Task: estimate the DFT (PBEsol) result for Ta₂S₅ (C2/c, #15) (remark: without LO-TO splitting).
Answer: highest optical phonon frequency at Γ 454 cm^-1

Q: What does DFT (PBEsol) give for BeNaAgSiSe₄ (I4̄, #82) (-0.8% uniaxial strain along [110]) (remark: without LO-TO splitting)?
A: The highest optical phonon frequency at Γ is 502 cm^-1.